Calculated properties

With PBEsol ΔSCF on r2SCAN+rVV10 geometries, we obtain for a surface Hf atom (bonded to 6 O, and to Cl of the adsorbate; 1.9 Å below the adsorbate-free surface's top heavy atom; one of 2 alike) beside intact adsorbed BCl3 on hydroxylated m-HfO2(-111) slab with 2.3 singly coordinated and 2.3 bridge-bonded OH groups per nm² of surface (coverage 0.76 per nm²) (remark: its lab check passed, but had no case like this; its calibration, in a metal, may not carry over; a bond of the surface opens; less sure for a transition metal in a compound) a core-level Hf 4f7/2 binding energy (from the vacuum level of the adsorbate-free surface, calibrated to one measured line) of 21.04 eV.